Mn₂CoGa (space group P4mm) was studied in HSE06 (remark: doubtful: it relaxed to a cell whose proportions differ from the given one's by over 8%), where its lowest zone-centre optic mode frequency (negative when imaginary) equals 131.5 cm⁻¹. Within r²SCAN, CaZn₄Se₄Te (space group Imm2) is found to have a computed energy band gap of 1.54 eV. Au₂In₃Sn (space group P-4m2) was studied in PBEsol, where its c-axis resistivity–mean free path product equals 14.75 10⁻¹⁶ Ω m². TiCrSn2O8 (space group Immm) was studied in SOGGA, where its formation enthalpy equals -2.06 eV atom⁻¹.